| Formula | Space group | Functional | Result |
|---|---|---|---|
| hexagonal BeRbSb | P6₃/mmc | r²SCAN+rVV10 | density 4.08 g/cm³; energy above competing phases 46 meV/atom; cohesive energy 2.84 eV/atom |
| TlWF7 | P3 | r2SCAN | formation energy -2.71 eV/atom |
| triclinic Rh₂Na₅K₄O₉ | P1̄ | r2SCAN | formation energy -1.25 eV/atom |
| monoclinic Na₂B₃F₁₁ | C2 | PBE | volume 19.4 Å³/atom |
| monoclinic Al₂CdNa₂Te₅ | C2 | HSEsol | computed least direct gap 2.57 eV; density 4.19 g/cm³; energy above competing phases 59 meV/atom |
| tetragonal Au₂PtMn₆ | I4/mmm | r2SCAN | largest atomic moment 3.99 μB; magnetisation 0.00 T; size of the spin polarisation at Fermi level 0.0 %; lead of parallel spins over the best other order -374 meV per magnetic atom |
| tetragonal CoMn₂As | I4₁/amd | r2SCAN | volume 14.2 Å³/atom |
| monoclinic Al₂LiNaS₄ | Pc | r2SCAN | volume 21.5 Å³/atom |